DFT results

Crystal & Space group & Case & Method & Remark & ²⁹Si A-tensor principal component of least magnitude [MHz] & ²⁹Si hyperfine parameter A$_2$ (principal values ordered by magnitude) [MHz] & ²⁹Si principal hyperfine coupling constant of largest magnitude [MHz] \\
\hline
3C-SiC & - & Ag substituting for Si, 3C polytype, charge -1, spin 1, about C3v symmetry, nucleus: Si with 4 C at 1.81 to 1.90 Å, 3.8 Å from the atom with the most spin, mean of 3 alike & HSE06 hybrid DFT & the isotropic part lacks core polarization & -3.42 & -3.49 & -4.63 \\
diamond cubic Si & - & complex of an interstitial N atom and substitutional Bi, charge +1, spin 1/2, about Cs symmetry, nucleus: Si with 4 Si at 2.34 to 2.36 Å, 3.73 Å from the atom with the most spin, mean of 2 alike & HSE06 hybrid DFT & sensitive to the k-mesh; the isotropic part lacks core polarization & -18.2 & -18.9 & -28.5 \\
zinc-blende Si$_{0.5}$Ge$_{0.5}$ & - & Co substituting for Si, an ordered alloy, charge -2, spin 3/2, about Td symmetry, nucleus: Si with 4 Ge at 2.40 to 2.41 Å, 5.53 Å from the atom with the most spin, mean of 6 alike & HSE06 hybrid DFT & the isotropic part lacks core polarization & -0.32 & -0.36 & -0.61 \\
β-Si3N4 & P63/m & Hf on Si's site next to Hf on Si's site, charge -1, spin 1/2, about C1 symmetry, nucleus: Si with 4 N at 1.68 to 1.74 Å, 3.24 Å from the atom with the most spin & HSE06 hybrid DFT & the isotropic part lacks core polarization & -5.82 & -5.87 & -7.49 \\
hafnon (HfSiO$_4$) & - & complex of a vacant O site and La substituting for Hf, charge -2, spin 1/2, about Cs symmetry, nucleus: Si with 3 O at 1.70 to 1.72 Å, 2.99 Å from the atom with the most spin & HSE06 hybrid DFT & the isotropic part lacks core polarization & -62.9 & -73.6 & -104 \\
sinoite (Si$_2$N$_2$O) & - & Mn substituting for Si, charge -2, spin 5/2, about C1 symmetry, nucleus: Si with 3 N at 1.64 to 1.75 Å and 1 O at 1.65 Å, 3.01 Å from the atom with the most spin, mean of 2 alike & HSE06 hybrid DFT & the isotropic part lacks core polarization & -2.21 & -2.53 & -3.87 \\
alpha-quartz SiO2 & P3221 & Ga on Si's site next to interstitial K, charge +1, spin 1/2, about C1 symmetry, nucleus: Si with 4 O at 1.60 to 1.62 Å, 3.53 Å from the atom with the most spin & HSE06 hybrid DFT & HSE06, which gave the structure, may spread the hole too far; the isotropic part lacks core polarization & 7.20 & 8.12 & 8.90 \\